Computed values

At the PBEsol level, Fe₆Co₂N(101) surface in I4/mmm, #139 (thickness t = 16.5 Å) shows a computed band gap of 0.00 eV.
According to HSE06, Hf₃Ta₃W₂C₈ in P2/m, #10 has a computed band gap of 0.00 eV.
At the r²SCAN level, NbPt₂(110) surface in I4/mmm, #139 (thickness t = 9.6 Å) shows a computed band gap of 0.00 eV.
At the r²SCAN level, ZrTi3Co2Ge2 in Pm shows a computed band gap of 0.00 eV.
At the LDA level, a nanosheet of VPt₃S₂Se₆ in Pm, #6 (number of layers: 2) shows a computed band gap of 0.00 eV.
At the HSE06 level, ScLuS₃ in Pnma, #62 shows a computed band gap of 2.69 eV.
Experiment gives bulk CuInS2 (chalcopyrite, I-42d) a band gap of 1.54 eV. According to HSE06, the (100) surface of CuInS2 in Pnma (12.8 Å film) has a computed band gap of 1.81 eV.
Experimentally, bulk Ti3Sb (A15, Pm-3n) has a band gap of 0 eV (a metal, no gap). According to r²SCAN, Ti₃Sb(111) surface in Pm3̄m, #221 (thickness t = 7.1 Å) has a computed band gap of 0.00 eV.
According to PBEsol+SOC, GdP(001) surface in Fm3̄m, #225 (thickness t = 11.3 Å) has a computed band gap of 0.00 eV.
At the HSEsol level, a thin film exposing the (110) face of Ba₅Mg₄Ga (roughly 9 Å in thickness, a {110} face of the cubic parent, outermost gallium substituted with aluminum) shows a computed band gap of 0.00 eV.
At the r²SCAN level, Ti₂MnFe(110) surface in Fm3̄m, #225 (thickness t = 8.3 Å) (remark: doubtful) shows a computed band gap of 0.00 eV.
According to HSE06, ordered Zr₀.₅Ti₀.₅As(112̄0) surface in P6₃mc, #186 (thickness t = 5.5 Å) has a computed band gap of 0.00 eV.
At the PBEsol level, Y₃Pt₂AgIn₃ in P6̄2m, #189 shows a computed band gap of 0.00 eV.
According to BEEF-vdW, ordered Hg₀.₂₅Zn₀.₇₅S₀.₇₅Se₀.₂₅ in R3m, #160 has a computed band gap of 0.85 eV.
At the PBEsol level, MnFe₂Pt₈(100) surface in C2/m, #12 (thickness t = 13.3 Å) shows a computed band gap of 0.00 eV.
According to HSE06, the (100) surface of SrInN in P4/nmm (5.8 Å film) has a computed band gap of 0.41 eV.